First-principles data

compound	space group	system	theory	remark	result
Rb2HgGeSe4	I-4	(100) surface, 7.7 Å film	PBEsol	-	surface energy 0.18 J/m²
Ta₃Ir₅	Cmmm, #65	neutral iridium vacancy (VIr) (site 2 of 3), 32-atom cell, Ir-rich	PET-MAD-S 1.6 (machine-learned potential)	-	formation energy 3.56 eV
Ni3Cu2Al	P-3m1	(0001) surface, 6.2 Å film	r2SCAN	doubtful	density of states within about 0.2 eV of the Fermi level 1.047 states/eV per atom
Ni₂Si	P6̄2m, #189	(101̄0)-oriented surface, 11.1 Å film	HSE03	doubtful: it includes the strain energy of another functional's geometry	surface energy 2.25 J/m²
In₂GeTe	I4̄2d, #122	(110)-oriented surface, 9.0 Å film	PBEsol	-	electron affinity 3.88 eV
Sc₆P₂As₃Sb	P1̄, #2	germanium at the arsenic position (GeAs) (site 1 of 2), 1 in 9	PBEsol	-	density of states within about 0.4 eV of the Fermi level 0.208 states/eV per atom
TiIrGe	P-62c	Pb substituting for Ge, 1 in 12	HSE06	doubtful: the average over energy may be far from the value at the Fermi level itself, and can even change the other way	density of states within about 0.4 eV of the Fermi level 0.175 states/eV per atom
Au₂Cu₃Zn₃	Pmmm, #47	neutral zinc antisite on the gold site (ZnAu), 32-atom cell, from the pure elements	N12	doubtful: it includes the strain energy of another functional's geometry	formation energy 0.31 eV
VMo₃Ge₅Si₃	Pm, #6	tin at the germanium position (Sn_Ge) (site 1 of 5), 1 in 10	PBEsol	-	substitution energy 0.71 eV
CuMoO₄-III	-	-	PBEsol	not the ground state; doubtful: the moment doesn't fit the electron count, so bands are partly filled on this k-mesh	density of states within about 0.4 eV of the Fermi level 0.230 states/eV per atom; spin polarisation near the Fermi level -15.02 %; largest spin moment on one atom 0.535 μB
Ga₄BAs₅	I4̄, #82	germanium at the arsenic position (GeAs) (next to 4 Ga), 1 in 15	AM05	doubtful: it includes the strain energy of another functional's geometry	substitution energy 1.31 eV
Na3Sr3As2Sb	P-62m	-	PBEsol	-	calculated band gap 0.79 eV